At the DFT (PBEsol) level, InGaAl2P4 (#8) (-4.5% biaxial strain in (001), no Poisson relaxation) shows a calculated smallest valence-to-conduction band gap at the same k-point of 1.560 eV. At the hybrid DFT (HSE06) level, orthorhombic perovskite magnesium titanium trioxide shows a calculated smallest valence-to-conduction band gap at the same k-point of 3.991 eV. Experimentally, MgTiO3 (R-3) has a band gap of 3.7 eV (298 K). At the TM level, Al2BAs3 (#44) shows a calculated smallest valence-to-conduction band gap at the same k-point of 1.037 eV. According to HISS, CsPb2F5 (#139) has a calculated smallest valence-to-conduction band gap at the same k-point of 5.278 eV. At the rev-vdW-DF2 level, HfPt2Se5Te (P3m1) (-2.4% biaxial strain in the (0001) plane) shows a calculated smallest valence-to-conduction band gap at the same k-point of 0.862 eV. At the DFT (LDA) level, Mg2AgAlSe4 (#121) (biaxial ε_∥ = +0.8%, (001) plane) shows a calculated smallest valence-to-conduction band gap at the same k-point of 1.705 eV. At the r2SCAN+D3(BJ) level, FrLiHgS2 (#119) shows a calculated smallest valence-to-conduction band gap at the same k-point of 1.577 eV. At the mBJ level, rhombohedral perovskite potassium metaniobate shows a calculated smallest valence-to-conduction band gap at the same k-point of 4.001 eV. According to DFT (PBEsol), CsNaMg2Bi2 (#99) has a calculated smallest valence-to-conduction band gap at the same k-point of 0.281 eV. At the DFT (PBEsol) level, K3NbSeTe3 (#160) shows a calculated smallest valence-to-conduction band gap at the same k-point of 0.998 eV. According to hybrid DFT (HSE06), Cs3AgMoWO8 (#156) (cell parameters taken from Cs3NaMoWO8) has a calculated smallest valence-to-conduction band gap at the same k-point of 5.524 eV. According to DFT (LDA), 10H-carborundum (#156) ([0001] axis strained by +1%, remaining dimensions unchanged) has a calculated smallest valence-to-conduction band gap at the same k-point of 3.063 eV. As measured, unstrained SiC (cubic, F-43m) has a smallest direct gap of 6.0 eV (300 K). According to HISS+SOC, CsScGeBr6 (P312) (+4.5% shear strain between [11-20] and [0001]) has a calculated smallest valence-to-conduction band gap at the same k-point of 4.290 eV. According to DD-r2SCANH, Sc2InGaO6 (P-3m1) (at 3 GPa) has a calculated smallest valence-to-conduction band gap at the same k-point of 4.869 eV. At the hybrid DFT (HSE06) level, Rb2AcYS4 (#10) (cell parameters taken from Rb2AcYSe4) shows a calculated smallest valence-to-conduction band gap at the same k-point of 3.592 eV. At the hybrid DFT (HSE06) level, ordered In0.6Ga0.4As (#160) (biaxial ε_∥ = -1.5%, (0001) plane) shows a calculated smallest valence-to-conduction band gap at the same k-point of 0.461 eV. At the hybrid DFT (HSE06) level, ordered Ge0.125Si0.875 (#156) (-1.5% biaxial strain in (10-10), no Poisson relaxation) shows a calculated smallest valence-to-conduction band gap at the same k-point of 1.500 eV. At the hybrid DFT (HSE06) level, ScInSe3 (#11) shows a calculated smallest valence-to-conduction band gap at the same k-point of 2.059 eV. According to DFT (LDA), β-SrCN2 (R-3m) (at 6 GPa) has a calculated smallest valence-to-conduction band gap at the same k-point of 4.042 eV. According to HSE06+D3(BJ), WSTe (#160) (+2% biaxial strain in (0001), no Poisson relaxation) has a calculated smallest valence-to-conduction band gap at the same k-point of 1.759 eV. According to DFT (PBEsol), AgBS2 (#122) (biaxial ε_∥ = -3%, (001) plane) has a calculated smallest valence-to-conduction band gap at the same k-point of 2.109 eV. At the r2SCAN+D3(BJ)-ATM level, fluorite-type SnO2 (Fm-3m) shows a calculated smallest valence-to-conduction band gap at the same k-point of 2.337 eV. In the lab, SnO2 (P42/mnm) shows a band gap of 3.6 eV (bulk). According to PBE0-1/3, LiBa2AgAs2 (#187) (cell parameters taken from LiBa2AgP2) has a calculated smallest valence-to-conduction band gap at the same k-point of 2.244 eV. At the BLYP level, LuYO4 (#8) shows a calculated smallest valence-to-conduction band gap at the same k-point of 3.401 eV.